| Compound | Space group | Functional | Result |
|---|---|---|---|
| Ge₃Lu₅ | P6₃/mcm, #193 | r²SCAN | optical absorption per unit volume of a small spherical particle in water between 400 and 700 nm 13 μm²/μm³; optical absorption per unit volume of a small spherical particle in water between 700 and 1350 nm 4.7 μm²/μm³ |
| Ag₄InZn | C2/m, #12 | r²SCAN | bulk modulus B0 93 GPa |